| crystal | space group | method | result |
|---|---|---|---|
| monoclinic Zn₄Ga | C2/m, No. 12 | r²SCAN | elastic constant C11 209 GPa; elastic constant C12 49.9 GPa; elastic constant C13 53.3 GPa; elastic constant C22 102 GPa; elastic constant C23 61.3 GPa; elastic constant C33 93.0 GPa |
| NaC3O3 | Fddd | r²SCAN | density of states effective mass for electrons 3.3 m_e; N_c at room temperature 1.5e+20 cm⁻³; energy offset of the second conduction band from the first 0.00 eV; m_h 2.1 m_e; density of states effective mass of holes 2.9 m_e; VB effective density of states at room temperature 1.2e+20 cm⁻³ |